We ran r²SCAN + spin-orbit coupling on MnCo2Ru (space group P4/mmm) and found that its magnetic anisotropy constant is -0.63 MJ/m³ and its magnetic anisotropy energy is -0.065 meV per magnetic atom. When CoNi8 (space group I4/mmm) is calculated with r²SCAN + spin-orbit coupling, the magnetic anisotropy constant is 0.58 MJ/m³, the magnetic anisotropy energy is 0.038 meV per magnetic atom, the magnetic anisotropy field is 1.5 T, the magnetic hardness parameter is 0.91 and the bound on the energy product is 175 kJ/m³. We ran r²SCAN + spin-orbit coupling on CoPd (space group Pmma) and found that its magnetic anisotropy constant is 0.67 MJ/m³, its magnetic anisotropy energy is 0.11 meV per magnetic atom, its magnetic anisotropy field is 1.6 T, its magnetic hardness parameter is 0.85 and its bound on the energy product is 229 kJ/m³. We ran r²SCAN + spin-orbit coupling on Co2RuInC (space group P4/mmm) and found that its magnetic anisotropy constant is -1.89 MJ/m³ and its magnetic anisotropy energy is -0.36 meV per magnetic atom. When HfCrP (space group Pnma) is calculated with r²SCAN + spin-orbit coupling, the magnetic anisotropy constant is 0.87 MJ/m³ and the magnetic anisotropy energy is 0.24 meV per magnetic atom. When Sc2Co3Ru (space group P63/mmc) is calculated with r²SCAN + spin-orbit coupling, the magnetic anisotropy constant is -0.28 MJ/m³ and the magnetic anisotropy energy is -0.051 meV per magnetic atom. When Fe5Co6Ga (space group Immm) is calculated with r²SCAN + spin-orbit coupling, the magnetic anisotropy constant is 0.17 MJ/m³, the magnetic anisotropy energy is 0.013 meV per magnetic atom, the magnetic anisotropy field is 0.20 T, the magnetic hardness parameter is 0.22 and the bound on the energy product is 301 kJ/m³. We ran r²SCAN + spin-orbit coupling on NiPt3Cu4 (space group Immm) and found that its magnetic anisotropy constant is 1.13 MJ/m³ and its magnetic anisotropy energy is 0.73 meV per magnetic atom.